When the (1 0 0) surface plane of Al₂BAs₃ (space group #44) (11.2 Å thin film) is calculated with HSE06, the surface energy is 0.73 J/m².
When the (0 1 0) surface plane of Pd₄Pt₅ (space group #71) (8.3 Å thin film) is calculated with r2SCAN, the surface energy is 2.11 J/m².
When the (10-10) surface plane of SrTe (space group #194) (15.9 Å thin film) is calculated with LDA (remark: doubtful: it includes the strain energy of another functional's geometry), the surface energy is 0.52 J/m².
We ran HSE06 on the (11-20) surface plane of PtCsF₆ (space group #166) (8.0 Å thin film) (remark: doubtful: it includes the strain energy of another functional's geometry) and found that its surface energy is 0.02 J/m².
We ran mBEEF on the (0 0 1) surface plane of Sr₃Si₂As₄ (space group #15) (12.4 Å thin film) (remark: doubtful: it includes the strain energy of another functional's geometry) and found that its surface energy is 0.43 J/m².
We ran r2SCAN+SOC on the (1 0 0) surface plane of Sn₆AuPdSb₂ (space group #5) (17.4 Å thin film) (remark: doubtful: it includes the strain energy of another functional's geometry) and found that its surface energy is 0.34 J/m².
We ran HISS on the (10-10) surface plane of Ga₅RhZr₃ (space group #189) (5.7 Å thin film) (remark: doubtful: it includes the strain energy of another functional's geometry) and found that its surface energy is 1.83 J/m².
We ran r2SCAN+SOC on the (10-10) surface of PbSnPo2 (space group R-3m) (8.0 Å film) (remark: doubtful: it includes the strain energy of another functional's geometry) and found that its surface energy is 0.24 J/m².
When the (0 0 1) surface plane of α-AlLiSi₂O₆ (9.8 Å thin film) is calculated with r2SCAN+D3(BJ), the surface energy is 1.82 J/m².
We ran HSE06 on the (1 1 0) surface plane of PdScLiGe (space group #216) (4.4 Å thin film) (remark: doubtful: it includes the strain energy of another functional's geometry) and found that its surface energy is 1.18 J/m².
When the (1 1 0) surface plane of Cu₄PdPt₅ (space group #123) (7.7 Å thin film) is calculated with HSE06 (remark: doubtful: it includes the strain energy of another functional's geometry), the surface energy is 1.74 J/m².
We ran LDA on the (0 1 0) surface plane of Al₅Ir₆Zr (space group #65) (18.8 Å thin film) (remark: doubtful: it includes the strain energy of another functional's geometry) and found that its surface energy is 2.67 J/m².
When the (10-10) surface plane of AlYSi (space group #189) (6.0 Å thin film) is calculated with PET-MAD-S 1.6 (machine-learned potential), the surface energy is 1.16 J/m².
We ran HSE06 on the (1 0 0) surface plane of PbSr₄Se₅ (space group #87) (14.7 Å thin film) and found that its surface energy is 0.45 J/m².
When the (1 0 0) surface plane of Ag₃SiTe₄ (space group #121) (15.4 Å thin film) is calculated with HSE06 (remark: doubtful: it includes the strain energy of another functional's geometry), the surface energy is 0.22 J/m².
We ran r2SCAN on the (10-10) surface plane of δ-Al₃Pd₂ (space group #164) (14.6 Å thin film) and found that its surface energy is 1.94 J/m².